r2SCAN gives an O atom (bonded to 2 Ga and 2 Zn; to 1 Ga and 2 Zn without the defect; 2.93 Å from the defect) at an O vacancy (charge +2; the missing O was bonded to 2 Ga and 1 Zn; nearest metals Zn at 1.8 Å, Ga at 2.2 Å, Ga at 2.3 Å, Zn at 2.9 Å and Zn at 3.4 Å) in amorphous-phase InGaZnO4 (remark: such values missed their lab check; a learned potential made the glass) a C_Q(¹⁷O) of -2.65 MHz and an asymmetry ηQ of the quadrupole coupling tensor of 0.86.
RPBE//rev-vdW-DF2 predicts that the reaction CCHCH2CCCH2CHC* → CCHCH2CCCHCHC* + H* on Rh(211) (remark: not checked against measurements) has a reaction energy at infinite separation of the adsorbed species of -0.52 eV.